We ran DD-RSH-CAM on Y-site Ni in YAG (yttrium aluminum garnet) in Ia-3d and found that its nearest-neighbour Ni–O distance, charge state -1 is 2.06 Å, its off-center distance of the Ni dopant, charge state -1 is 0.55 Å, its nearest-neighbour Ni–O distance, charge state -2 is 2.03 Å and its off-center distance of the Ni dopant, charge state -2 is 0.88 Å.